Computed values

## hydroxylated monoclinic ZrO2(-111) surface (4.5 bridging OH/nm²), surface Zr atom (bonded to 6 O, and to O of the adsorbate; 1.2 Å below the adsorbate-free surface's top heavy atom) beside intact adsorbed Hf(MeCp)2Me(OMe), coverage 0.75 per nm²
HSE06 ΔSCF on r2SCAN+rVV10 geometries results
remark: its lab check passed, but had no case like this; its calibration, in a metal, may not carry over; less sure for a transition metal in a compound
Zr 3d5/2 binding energy (referenced to the vacuum level of the adsorbate-free surface, calibrated to one measured line): 186.49 eV

## hydroxyl-terminated monoclinic HfO2 (-111) (terminal OH: 2.3 nm⁻², bridging OH: 2.3 nm⁻², H2O: 2.3 nm⁻²), Zr atom (in C8H26N4Zr; bonded to 4 N, and to O of the surface) of reacted Zr(NMe2)4 (turned into C8H26N4Zr (with H2 from the slab, on O)), coverage 0.76 per nm²
HSE06 ΔSCF on r2SCAN+rVV10 geometries results
remark: its lab check passed, but had no case like this; its calibration, in a metal, may not carry over; other products may be lower; less sure for a transition metal in a compound
Zr 3d5/2 binding energy (referenced to the vacuum level of the adsorbate-free surface, calibrated to one measured line): 186.48 eV